CuPdPtCo (space group F-43m) by RPA@PBEsol (remark: doubtful: it includes the strain energy of another functional's geometry) => formation energy from the elements -0.10 eV/atom
InNaAsH (space group P6_3mc) by HSE06 => formation energy from the elements -0.33 eV/atom
Ti3Y4O12 (space group R-3) by HSE06 => formation energy from the elements -3.54 eV/atom
V2TaHfGe2 (space group P4mm) by MS-B86bl => formation energy from the elements -0.57 eV/atom
SnTa2S4Te2 (space group P3m1) by r2SCAN+D3(BJ) => formation energy from the elements -0.76 eV/atom
CuK7O4 (space group Imm2) by PBEsol => formation energy from the elements -0.92 eV/atom
IrMn2O4 (space group Imma), 62% unlike-species pairs, Imma ordering by PBEsol (remark: not the ground state) => formation energy from the elements -0.95 eV/atom
ordered Sc3Sb2Se0.5S0.5 (space group C2) by PET-MAD-S 1.6 (machine-learned potential) => formation energy from the elements -1.40 eV/atom